Computed values

| compound | symmetry | case | functional | remark | result |
|---|---|---|---|---|---|
| bare amorphous InGaZnO₄ substrate | - | Hf atom (bonded to 3 N and 5 C, and to O of the surface) of intact adsorbed HfCp(NMe2)3, θ = 0.86 nm⁻² | PBEsol ΔSCF on r2SCAN+rVV10 geometries | its lab check passed, but had no case like this; one small patch, and a learned potential made the glass; its calibration, in a metal, may not carry over; less sure for a transition metal in a compound | BE(Hf 4f7/2) relative to E_vac of the surface prior to adsorption (single-line experimental calibration) 21.46 eV |
| Si | - | complex formed by a cobalt interstitial and substitutional boron (Coᵢ–B_Si), charge 0, spin 1, about C3v symmetry, nucleus: Si with 4 Si at 2.36 to 2.39 Å and 1 Co at 2.79 Å, 2.79 Å from the atom with the most spin, mean of 3 alike | PBEsol on HSE06 geometries | the isotropic part lacks core polarization | ²⁹Si isotropic hyperfine coupling constant -11.2 MHz; axial component b of the ²⁹Si hyperfine tensor (A∥ = a + 2b) -1.78 MHz |
| OBO adsorbed on Rh(111) | - | - | r2SCAN+rVV10//rev-vdW-DF2 | the same calculation in rev-vdW-DF2 missed its lab check; the slab's lower magnetic state isn't used | formation energy w.r.t. H₂O(g) + BH₃(g) + H₂(g) -2.54 eV |
| substoichiometric polar Pca2_1 Hf₀.₇₅Zr₀.₂₅O₂ with uncompensated oxygen vacancies occupying 1.56% of the O sublattice | - | σ = 0, Hf₂₄Zr₈O₆₃ SQS (one configuration), homogeneous P reversal through Pbcm, O anions traversing the metal planes | HSE06 on r2SCAN+rVV10 geometries | not checked against measurements | polarisation switching barrier 183.5 meV per formula unit |
| Si–Si cleavage through H₃PO₄-assisted water attack on Si(SiH₃)(OH)₂-SiH₃ (a molecular model of silicon) in aqueous solution | - | reactants plus 3 explicit H2O, etchant conc. 1 M, direct non-adduct route | ωB97M-V/C-PCM//B3LYP-D4 | this method missed its lab check | Gibbs free energy barrier at 25 °C (largest rise from the reactants or any preceding minimum) 100.7 kJ/mol; log10(k_Eyring/s⁻¹) per bond at 25 °C with 1 mol/L etchant -4.9 |
| Cu | #225 | (111) cleavage with Os replacing Cu atoms at the fracture plane, Os coverage 4.52 atoms nm⁻² or 1 per 4 primitive 1×1 cells, no net cell charge, cleavage through a 2.06 Å interlayer gap | RPBE on rescaled r2SCAN geometries | not checked against measurements; may be of another magnetic state | change in unrelaxed cleavage energy per Os atom with respect to the pristine crystal 0.61 eV; ideal cleavage strength (rigid separation, estimated at the opening where the r2SCAN stress peaks) 21.1 GPa; relative shift of the maximum traction from the pure-crystal value, estimated at the opening of maximum traction in r2SCAN 21.6 % |
| amorphous InGaO_x (In/Ga = 1/1) | - | In atom (bonded to 5 O at 2.03 to 2.27 Å), defect-free quenched configuration #2 | r2SCAN with semicore states | such values missed their lab check, which had only other elements; a learned potential made the glass; the sign means little, as η is near 1 | ¹¹⁵In quadrupolar coupling constant C_Q 234 MHz |
| gas-phase dissociative electron attachment e⁻ + ZnH(OiPr) → Zn(OiPr)⁻ + H | - | - | r2SCAN-D4//ωB97X-D3(BJ) | not checked against measurements | thermochemical reaction threshold ΔE(0 K) 1.73 eV |